Simulation summary

At the HSE06 level, the Au_i defect in GaInO4Zn (R3m) (chemical potentials referenced to the elemental phases) (remark: a lower state may be missing; the guest may have taken a host atom's site; not checked against measurements) shows a formation energy with Fermi level at valence band top (charge +3) of -0.04 eV. According to r2SCAN, a complex of one oxygen vacancy and 2 hydrogen atoms near the interface between HfO2/SiO2 and Si0.75Ge0.25(001) strained to the Si lattice (on the amorphous SiO2 side, 0.9 Å from interface 1 between SiO2 and the top (001) face of Si0.75Ge0.25) (remark: one site in one model; not checked against measurements) has a passivation reaction energy (negative if exothermic) exchanging atoms with H2 molecules (Fermi level at mid-gap of Si0.75Ge0.25) of -1.31 eV. At the TASK level, Si on C's site near the interface of nitrided SiO2 on the polar faces of 4H-SiC (3.1 Å into the 4H-SiC from interface 2, the C face, (000-1), of 4H-SiC against nitrided SiO2, at a site bonded to 4 Si) (remark: one site in one model; shallow levels aren't counted; includes a wider rearrangement of the stack) shows a stable charge with the Fermi level at the VBM of 4H-SiC of 4 e and a stable charge with the Fermi level at the CBM of 4H-SiC of -2 e. According to r2SCAN, N on O's site next to S on O's site in β-Ga2O3 (C2/m) (charge +1, on the O site with 3 Ga at 1.84 to 1.94 Å, atom: S with 1 N at 1.73 Å and 3 Ga at 2.26 to 2.31 Å, part of the defect) has a Bader charge of S (ground state) of -0.19 e.